Simulation summary

Compound & Space group & System & Functional & Remark & Result \\
\hline
tetragonal WSi2(112) slab with one atom of its terminating Si plane replaced by S & - & S relaxes off the site & RPBE on rescaled rev-vdW-DF2 geometries & the same calculation in rev-vdW-DF2 missed its lab check on pure metals & formation energy of substitutional S on the Si site relative to H2S(g) − H2(g) and Si(s) -0.27 eV; impurity segregation energy, E(this site) − E(same site type 4.4 Å deep) -1.86 eV \\
one Ne atom on free-standing monolayer h-BN with a four-atom hole (one N and its three neighbours) whose 6 rim atoms are replaced by O & - & - & HSE06-D3(BJ) on r2SCAN+rVV10 geometries & r2SCAN+rVV10 missed its lab check on the few such cases measured; partly strain, at r2SCAN+rVV10's lattice constant & saddle-point energy for passage through the sheet, referenced to the gas phase 0.283 eV; E_a for membrane permeation (from the physisorbed state) 0.314 eV \\
inward diffusion of O at the Si-terminated TaSi2(10-12) surface & - & 1.0 O atoms/nm², from its most stable site up to 2.15 Å deep to that 2.15 to 4.3 Å deep & r2SCAN+rVV10 on rescaled rev-vdW-DF2 geometries & not checked against measurements & overall activation energy (no ZPE) 0.80 eV \\
MoOI2 on O-precovered Mo(110) (8.0 O/nm²) & - & 1.12 nm² cell & RPBE//rev-vdW-DF2 & the same calculation in rev-vdW-DF2 missed its lab check on clean surfaces; the layer rearranges into a higher form than its reference, and a lower one may exist & adsorption energy E_ads (negative = bound) -2.25 eV \\
cleavage of free CoF(CO)⁺ into CoF and CO with the charge remaining on CoF & - & - & ωB97M-V//ωB97X-D3(BJ) & not checked against measurements & reaction energy for dissociation at 0 K 1.68 eV \\
SnS-structured monolayer GeSe & - & at +4% strain along the armchair axis with the other axis held, relaxed from a polar start & DFT (r2SCAN) & not checked against measurements & valence band maximum with respect to the top-surface vacuum level -5.288 eV; CBM vs. vacuum (top surface) -3.329 eV \\
Mo(CO)4(PH3)(g) dissociating to Mo(CO)4(g) and PH3(g) & - & - & r2SCAN-D4//ωB97X-D3(BJ) & not checked against measurements & 0 K bond dissociation energy 1.33 eV \\
substrate-free ZrO2 film 5 cation layers thick, cut parallel to the (111) plane of the non-polar Pbcn crystal & - & indexed on a 5.0 × 5.6 × 5.2 Å cell, with 2 × (O replaced by NH) on each face per 48 Å² cell & r2SCAN+rVV10 & not checked against measurements; the Pbcn crystal isn't quite a minimum; it may have no barrier to the lower form; only metastable & surface energy γ (mean of both faces, relative to the crystal and free NH3 and H2O at 0 K) 2.36 J/m2; formation energy relative to bulk monoclinic P21/c and gas-phase NH3 and H2O at 0 K 853.3 meV per cation; total-energy change per substitution of NH for O on the bare film, with uptake of NH3 and release of H2O (negative when energetically favoured) 1.246 eV; relative energy (vs. this slab's lowest-energy structure found) 136 meV per cation \\
COH* dissociation into OH* and C* on Ru(0001) & - & - & rev-vdW-DF2 & - & C-O bond length in the transition state (breaking bond) 2.02 Å; abs(ν_imag) at the TS, rigid slab 260 cm-1; Bader charge on the adsorbate in the transition state (net) -0.83 e; zero-point energy correction to the forward activation energy -0.04 eV \\
the reaction C2H2* → 2 CH* on Ir(111) precovered with 23.3 B per nm² & - & 1.03 nm² cell & rev-vdW-DF2 & this method missed its lab check on clean surfaces' barriers; the surface itself rearranges; the layer rearranges into a higher form than its reference, and a lower one may exist; the saddle has no imaginary mode on a rigid slab; the search may have missed a lower arrangement of the layer & forward barrier E_a,fwd, referenced to the adsorbed reactant 1.39 eV \\
MoSe2 (4 ML, layer sequence AbA BcB CbC BaB) & - & sites lettered from the bottom, anions in capitals & DFT (LDA) & not checked against measurements & interlayer gap d between layers 1 and 2 from the bottom, measured between facing atomic planes 3.041 Å; interlayer gap d between layers 2 and 3 from the bottom, measured between facing atomic planes 3.051 Å; interlayer gap d between layers 3 and 4 from the bottom, measured between facing atomic planes 3.043 Å \\
interstitial O2 in amorphous InGaZnO_x (In:Ga:Zn = 5:1:3) & - & at a site beside a void where it rests at charge 0 as a triplet O2 molecule, with O bonded to no metal, and O bonded to no metal, Fermi level at the conduction band minimum, against O2 gas & HSE06 (relaxed in HSE06) & a learned potential made the glass; not checked against measurements, and a related check on crystals missed; without dispersion; one site in one model & E^f (q = 0) 0.75 eV; E^f (q = -1) 0.60 eV; E^f (q = -2) 0.85 eV \\
AlN (wurtzite), Zn content 8.33% and Hf content 8.33% of cation sites & - & stress-free, one quasi-random Al40Zn4Hf4N48 cell, single domain & hybrid DFT (HSE06) & not checked against measurements & stiffness coefficient C11 362 GPa; stiffness coefficient C12 143 GPa; stiffness coefficient C13 117 GPa; stiffness coefficient C33 318 GPa; stiffness coefficient C44 108 GPa \\
monoclinic HfO2 & P21/c & interstitial N next to interstitial N, charge +4, Ci symmetry, atom: the other of the defect's two N, with 2 O, 1 N and 4 Hf as neighbours & DFT (r2SCAN) & - & on-site force constant along the stiffest axis (all other atoms fixed) 37.9 eV/Å²; self-force constant along the middle principal axis with the rest of the lattice frozen 28.9 eV/Å²; self-force constant along the softest principal axis with the rest of the lattice frozen 24.1 eV/Å² \\
gas-phase dissociative ionization e⁻ + tBuCHO → (CH3)3CCO⁺ + H + 2 e⁻ & - & parent molecule: 2,2-dimethylpropanal & B2GP-PLYP-D3(BJ)//ωB97X-D3(BJ) & this method's mean absolute error is over its lab check's limit & E_th (thermochemical, 0 K) 10.07 eV \\
reaction dmap* + O* → CH3N(CH2)CH2CH(CH3)O* + OH* on Ni(111) & - & dmap: 1-dimethylamino-2-propoxide & harmonic transition-state theory on r2SCAN+rVV10//rev-vdW-DF2 & the same calculation in rev-vdW-DF2 missed its lab check on barriers & base-10 logarithm of the per-site forward rate constant in s⁻¹ at 200 °C and unit coverages 1.1; base-10 logarithm of the per-site forward rate constant in s⁻¹ at 300 °C and unit coverages 3.2; base-10 logarithm of the per-site forward rate constant in s⁻¹ at 400 °C and unit coverages 4.6; log₁₀(k_−1/s⁻¹), reverse step, per site with θ = 1 for each reacting adsorbate, T = 300 °C 3.8 \\
GaN & P6_3mc, #186 & Ga-site Fe at an a+c mixed threading dislocation (TMD), Burgers vector 1/3⟨11-23⟩, line along [0001], glide plane (1-100), lowest core structure found, one defect per 10.4 Å of line & DFT (r2SCAN) & - & Fe nearest-neighbour distance at the dislocation core (q = 0) 1.78 Å; Löwdin Q(Fe), core site, charge state 0 1.22 e; Hirshfeld magnetic moment of Fe at the dislocation core in charge state 0 2.61 μB; distance from the dislocation core center to the most stable site, q = 0 4.6 Å; ΔV/V (Voronoi) of its most favorable site in the clean core (q = 0) 8.5 % \\
OH-terminated amorphous Al2O3 (7.2 OH nm⁻²) & - & reaction O-H* + SiHCl3 → O-SiHCl2* + HCl, 1.11 nm² cell & rev-vdW-DF2//r2SCAN+rVV10 & r2SCAN+rVV10 missed its lab check on barriers; one patch of a glass that a learned potential made; other bonds change too; the slab has a lower form & transition-state energy referenced to the reactants at infinite separation -0.69 eV \\
H-capped silicon (100)-(2×1) surface, one H on each atom of the dimers & - & reaction AsH3 → AsH2* + H* (opening one of the surface's Si-Si bonds), 1.18 nm² cell & optB88-vdW//r2SCAN+rVV10 & not checked against measurements & energy change of reaction from isolated reactants to adsorbed products -0.55 eV \\
gaseous GaMe2F & - & name: fluorodimethylgallium & binary-encounter-Bethe (BEB) theory on Hartree-Fock orbitals with an ωB97M-V threshold & not checked against measurements & Maxwellian-averaged ionization rate coefficient at an electron temperature of 2 eV 1.2e-16 m³/s; Maxwellian-averaged ionization rate coefficient at an electron temperature of 3 eV 1.2e-15 m³/s; Maxwellian-averaged ionization rate coefficient at an electron temperature of 5 eV 9e-15 m³/s; Maxwellian-averaged ionization rate coefficient at an electron temperature of 10 eV 5.4e-14 m³/s \\
amorphous Ga-Zn mixed oxide with a molar Ga-to-Zn ratio of 1:1 & - & Ga atom (bonded to 4 O; 3.89 Å from the defect) at an O vacancy (charge +2; the missing O was bonded to 2 Ga and 1 Zn; nearest metals Ga at 1.9 Å, Ga at 2.0 Å, Zn at 2.2 Å, Zn at 3.1 Å and Ga at 3.2 Å) & DFT (r2SCAN) & not checked against measurements; a learned potential made the glass; without the cell's charged background, about 0.2 eV higher per unit of positive charge; with the core hole its sign may differ & initial-state Ga 1s core-level binding energy shift relative to the Ga average in the defect-free film 0.47 eV; Ga 1s BE shift (initial state only, same atom, defective minus pristine) 0.40 eV \\
amorphous InGaZnO4 of low density (4.75 g/cm³) & - & O atom (neighbours Zn at 1.87 Å (which has 4 O), In at 2.04 Å (5 O), In at 2.10 Å (4 O); 2.84 Å from the defect) at interstitial H (charge -1; as H on metal; nearest metals In at 1.7 Å, Ga at 2.8 Å, Ga at 3.5 Å and Zn at 3.7 Å) & HSE06 on r2SCAN geometries & such values missed their lab check; a learned potential made the glass; usually not the lowest form at this charge & oxygen-17 quadrupolar coupling C_Q 4.68 MHz; asymmetry η_Q of the quadrupole coupling tensor 0.27 \\
H3O⁺-mediated Si–N hydrolysis in the SiN_x cluster model Si(NH2)2F-NHSiH3 in aqueous acid & - & 2 further explicit waters, etchant at 1 mol/L, associative path & ωB97M-V/C-PCM//B3LYP-D4 & this method missed its lab check; probably overstates the barrier, as another protonated group would leave first; another path, with a much lower barrier, may be taken instead; ωB97M-V's Si-N barriers are far below those from measured etch rates & Gibbs energy of activation at 25 °C taken as the largest increase from the reactants or any preceding minimum 45.7 kJ/mol; log10 of the pseudo-first-order Eyring rate constant per bond in s⁻¹ at 25 °C and 1 mol/L etchant 4.8 \\
loss of one H atom from adsorbed C2H5 to the Al/Co-terminated CoAl(110) surface, leaving C2H4* and H* & - & - & r2SCAN+rVV10//rev-vdW-DF2 & not checked against measurements; the slab's lower magnetic state isn't used & reaction energy with each species adsorbed separately -0.82 eV \\
gas-phase reaction InCl2(OEt) → InCl2 + OEt & - & - & ωB97M-V//PBE0-D3(BJ) & not checked against measurements & reaction enthalpy for bond cleavage at 298 K 281.3 kJ/mol; Gibbs free energy of reaction at 298 K and 1 bar 228 kJ/mol; Gibbs free energy of reaction at 500 K and 1 bar 189 kJ/mol; Gibbs free energy of reaction at 700 K and 1 bar 150 kJ/mol \\
gas-phase ion-pair formation e⁻ + GeMe2(NH2) → GeMe2⁺ + NH2⁻ + e⁻ & - & - & B2GP-PLYP-D3(BJ)//ωB97X-D3(BJ) & not checked against measurements & E_th (thermochemical, 0 K) 9.71 eV \\
bond cleavage in Mo(NH)F2* yielding Mo(NH)F* and F* on the Mo/N-terminated (001) facet of β-phase Mo2N & - & - & harmonic transition-state theory on RPBE//rev-vdW-DF2 & - & log10 of the forward rate constant in s⁻¹ at 200 °C 6.9; log10 of the forward rate constant in s⁻¹ at 300 °C 7.9; log10 of the forward rate constant in s⁻¹ at 400 °C 8.7; log₁₀(k_−1/s⁻¹), reverse step, per site with θ = 1 for each reacting adsorbate, T = 300 °C 7.6 \\
RbTaO3 (perovskite) & - & stress-free, space group Amm2, pseudocubic axes a ≤ b ≤ c, single domain at 0 K and fixed strain & r2SCAN+rVV10 with PBEsol's Born charges and ε∞ & this method missed its lab check; a very soft mode makes the permittivity uncertain along one axis; functionals disagree over twofold along one direction; functionals disagree on whether it's polar; the cell is polar, so this may be a frozen ferroelectric's response; one mode may be slightly unstable; the soft mode is very sensitive to the pseudopotentials & static relative permittivity ε_r (lowest principal value) 60.0; intermediate principal static relative permittivity 95.4; largest principal component of the total (electronic + ionic) static dielectric tensor 5980 \\
beta-Si3N4 & P63/m & interstitial H next to interstitial H, charge -1, spin 1/2, about Cs symmetry, nucleus: Si with 4 N at 1.71 to 1.73 Å, 3.13 Å from the atom with the most spin, mean of 2 alike & DD-PBE0 on HSE06 geometries & this charge is never the stable one; the isotropic part lacks core polarization & ²⁹Si Fermi contact term -87.3 MHz; axial spin-dipolar term b of the ²⁹Si A-tensor (A∥ = a_iso + 2b) -3.81 MHz \\
rock salt Zn0.67Mg0.33O with Y on 4.17% of the cation sites and compensating vacancies on 2.08% of the cation sites & - & stress-free, one quasi-random Zn29Mg16Y2O48 cell & r2SCAN+rVV10 & - & average Bader charge per Zn atom 1.32 e; average Bader charge per Mg atom 1.75 e; average Bader charge per Y atom 2.16 e; average Bader charge per O atom -1.47 e \\
4-layer stack of BN in Ab Bc Cb Ba stacking & - & sites lettered from the bottom, anions in capitals & HSE06-D3(BJ) on r2SCAN+rVV10 geometries & not checked against measurements & electrostatic potential offset between vacuum plateaus (top minus bottom) 227.5 mV; vertical electric polarisation P_2D (upwards taken as positive) 2.014 pC/m \\
WF2(OH)⁺ formation from gaseous WF3(OH)⁺ by neutral loss of F & - & - & ωB97M-V//ωB97X-D3(BJ) & not checked against measurements; a ground state's spin is unsure; spin-contaminated & reaction energy for dissociation at 0 K 4.78 eV \\